TeSe2, S-on-Se substitution (S_Se) in a sheet, sublattice concentration 1/24 by LDA → electron affinity 5.5 eV
SrHN (Cmcm, No. 63) by HSE06 → theoretical E_g 2.4 eV
MgCd2S3 (Cm, No. 8), neutral Mg monovacancy (V_Mg) (site 2 of 2), supercell size: 36 atoms, reference: pure elements by AM05 (remark: doubtful: it includes the strain energy of another functional's geometry) → E_form 5.8 eV
Rh4Cu(110) surface (I4/m, No. 87), t_film = 4.2 Å by HISS → theoretical E_g 0.0 eV
CsIn3 (I-4m2, No. 119) by HSE06 (remark: doubtful: it includes the strain energy of another functional's geometry) → formation energy -0.2 eV/atom
thallium hexachloroplatinate (Tl2PtCl6) (Fm-3m, No. 225), (111) facet, t_film = 11.2 Å by HSE06 → E_surf 0.0 J/m^2
monocalcium aluminate (CaAl2O4) (P21/m, No. 11), Ag-on-Ca substitution (Ag_Ca), sublattice concentration 1/4 by HSE12s → theoretical width of the largest electronic gap close to E_F 3.646 eV, theoretical HOMO-LUMO gap 2.486 eV, total magnetic moment per cell 1 μ_B, max. atomic spin moment m_s 0.486 μ_B
MgV4GaC2(11-20) surface (P-6m2, No. 187), t_film = 7.3 Å by HSE06 → electronic DOS in a window of about ±0.2 eV centered on the Fermi energy 0.473 states/eV per atom
Ge7Si3 (I-4m2, No. 119), In-on-Ge substitution (In_Ge) (site 3 of 4), sublattice concentration 1/21 by HSE06 → theoretical HOMO-LUMO gap 0.000 eV
Mg2SeI2 (P-3m1), sheet, 2 layers by HISS+SOC → valence band maximum below the vacuum level 6.7 eV
VNbO4 (Cm, No. 8), neutral vanadium monovacancy (v_V) (5-fold site), supercell of 36 atoms by PBEsol (remark: doubtful: the average over energy may be far from the value at the Fermi level itself, and can even change the other way) → electronic DOS in a window of about ±0.4 eV centered on the Fermi energy 0.317 states/eV per atom
SrInN, (100)-cut slab, slab thickness of about 10 Å, indexed in the ordered cell, In atoms nearest the surface replaced with Ag by HSE06 (remark: doubtful: the run may have ended in a false, metastable or unconverged electronic or spin state) → WF 3.2 eV